DFT results

At the r²SCAN level, Ca2Zn (C2/m) shows an elastic constant (C44) of 12.9 GPa, an elastic constant (C55) of 12.7 GPa, an elastic constant (C66) of 19.1 GPa, an elastic constant (C15) of -0.3 GPa, an elastic constant (C25) of 1.6 GPa and an elastic constant (C35) of 5.9 GPa. At the r²SCAN level, Ba5LiNb4O15 (R-3m) shows an elastic constant (C11) of 244 GPa, an elastic constant (C12) of 80.0 GPa, an elastic constant (C13) of 74.6 GPa, an elastic constant (C33) of 240 GPa, an elastic constant (C44) of 58.0 GPa and an elastic constant (C14) of 10.8 GPa. According to r²SCAN, BaLa2NbN4 (Cmcm) has an elastic constant (C11) of 176 GPa, an elastic constant (C12) of 62.2 GPa, an elastic constant (C13) of 72.3 GPa, an elastic constant (C22) of 162 GPa, an elastic constant (C23) of 72.4 GPa and an elastic constant (C33) of 182 GPa. At the r²SCAN level, Hf2Ni3P3 (Pnma) shows an elastic constant (C44) of 96.2 GPa, an elastic constant (C55) of 87.2 GPa and an elastic constant (C66) of 131 GPa. At the r2SCAN+rVV10 level, C14H18Br2N2Pd (P-1) shows an elastic constant (C45) of -1.4 GPa, an elastic constant (C46) of 0.1 GPa and an elastic constant (C56) of -0.3 GPa. At the r2SCAN+rVV10 level, S5SeTa2W (Cm) shows an elastic constant (C11) of 217 GPa, an elastic constant (C12) of 61.2 GPa, an elastic constant (C13) of 8.2 GPa, an elastic constant (C22) of 218 GPa, an elastic constant (C23) of 7.8 GPa and an elastic constant (C33) of 49.9 GPa. At the r2SCAN+rVV10 level, Al2Si2O5(OH)4 (Cc) shows an elastic constant (C46) of 1.3 GPa. According to r²SCAN, KScP2O7 (P21/c) has an elastic constant (C11) of 59.9 GPa, an elastic constant (C12) of 22.8 GPa, an elastic constant (C13) of 20.6 GPa, an elastic constant (C22) of 104 GPa, an elastic constant (C23) of 21.4 GPa and an elastic constant (C33) of 124 GPa. At the r²SCAN level, Ba3O9Sn2Ti (P-3m1) shows an elastic constant (C11) of 310 GPa, an elastic constant (C12) of 95.9 GPa, an elastic constant (C13) of 91.0 GPa, an elastic constant (C33) of 315 GPa, an elastic constant (C44) of 103 GPa and an elastic constant (C14) of 6.5 GPa. At the r²SCAN level, AuCaGe2Pd (I-4m2) shows an elastic constant (C11) of 141 GPa, an elastic constant (C12) of 46.1 GPa, an elastic constant (C13) of 77.6 GPa, an elastic constant (C33) of 146 GPa, an elastic constant (C44) of 29.5 GPa and an elastic constant (C66) of 12.7 GPa. At the r²SCAN level, Mn4NbRh (F-43m) shows an elastic constant (C11) of 208 GPa, an elastic constant (C12) of 43.9 GPa and an elastic constant (C44) of 84.2 GPa. At the r²SCAN level, Ba6Mg7 (R-3m) shows an elastic constant (C11) of 27.1 GPa, an elastic constant (C12) of 11.2 GPa, an elastic constant (C13) of 9.4 GPa, an elastic constant (C33) of 33.0 GPa, an elastic constant (C44) of 7.6 GPa and an elastic constant (C14) of -0.3 GPa.